Simulation summary

formula	system	method	shortest bond from adsorbate Ru to surface Ru [Å]	d_min(C–Ru), adsorbate C to surface Ru [Å]	d_min(O–Ru), adsorbate O to surface Ru [Å]	longest intra-adsorbate Ru-C bond length [Å]	longest C–C bond in the adsorbed species [Å]	longest intra-adsorbate C-O bond length [Å]
Ru(dmbd)(CO)2 adsorbed on Ru(10-11)	dmbd: 2,3-dimethylbutadiene	rev-vdW-DF2	2.66	2.03	2.18	2.26	1.50	1.31